r²SCAN+rVV10 run on β-Si3N4(0001) bearing 6.0 NH2 groups and 6.0 NH groups per nm², reaction N-MoCl4* + N2H4 → N-MoCl3(NHNH2)* + HCl (co-reactant's ligand exchange; following N-H* + MoCl5 → N-MoCl4* + HCl; the grafted Mo is bonded to one N of the surface; one surface proton has also moved), surface supercell of 1.50 nm² finished: length of the new Mo-N bond in the product = 2.04 Å
r²SCAN+rVV10 run on AlN(0001) fully covered by NH2 and NH3 in a 3:1 ratio, one per top Al site, reaction N-H* + MoO2Br2 → N-MoO2Br* + HBr, supercell area of 1.00 nm² (remark: the polar slab has an unscreened field) finished: length of the new Mo-N bond in the product = 1.89 Å